SOGGA run on YFe4As2 in P4_2/mnm, Ge substitutional on As (Ge_As), 1 in 8 finished: density of states within about 0.4 eV of the Fermi energy = 0.964 states/eV per atom, spin polarization near E_F = -37.54 %, highest spin moment of any atom = 2.311 μB
DFT (r2SCAN) run on quadruple perovskite YFe4Cu3O12 in Im-3, neutral Fe vacancy, 40-atom cell finished: density of states within about 0.4 eV of the Fermi energy = 0.242 states/eV per atom, spin polarization near E_F = -17.94 %, M_tot per cell = 21.34 μB, highest spin moment of any atom = 3.732 μB
DFT (PBEsol) run on Ca2MgCu3As4 in P-4m2 finished: density of states within about 0.4 eV of the Fermi energy = 0.137 states/eV per atom
DFT (PBEsol) run on Ta4V5WC5 in P3m1 finished: density of states within about 0.4 eV of the Fermi energy = 0.466 states/eV per atom, Voigt–Reuss–Hill shear modulus = 139.2 GPa, Hill-averaged Young's modulus = 353.0 GPa, c11 = 492.7 GPa, c12 = 142.3 GPa, c13 = 129.4 GPa